With BEEF-vdW, we obtain for Fe3N2 (space group I4/mmm, No. 139) (+1.5% uniaxial strain along [100], other dimensions held) (remark: not the ground state) a magnetic moment of 0.00 μB per atom.
Experimentally, Co2GaMn (Fm-3m) has a saturation moment per atom of 1.01 μB (cubic Heusler). With rMS-RPBEl, we obtain for Heusler Co2GaMn a magnetic moment of 1.04 μB per atom.